Task: estimate the AM05 result for orthorhombic Ni4Zr2HfGe2Si2 (Immm, orthorhombic) (remark: doubtful: it includes the strain energy of another functional's geometry).
Answer: formation energy from the elements -0.9 eV per atom

Task: estimate the DFT-PBEsol result for orthorhombic LuYCsBr7 (Amm2, orthorhombic).
Answer: formation energy from the elements -2.0 eV per atom